Calculated properties

| Formula | System | Theory | Remark | Result |
|---|---|---|---|---|
| F_O defect in a-In-Zn-O (In/Zn = 5/1) | site: O, original coordination: 2 Zn (1.86, 1.98 Å) + 1 In (2.04 Å), Fermi level: CBM, reference states: ½F2 and ½O2 | HSE06 (relaxed in HSE06) | a learned potential made the glass; not checked against measurements; one site in one model; the ion has left its site, so it's more like an interstitial near a neutral vacancy; includes a lasting rearrangement of the glass | ΔEf (charge -1) -0.28 eV |
| CH3CNHCH2/Rh(111) | - | optB88-vdW//rev-vdW-DF2 | the same calculation in rev-vdW-DF2 missed its lab check | reaction energy to form it from the gases CH4, NH3 and H2 2.20 eV |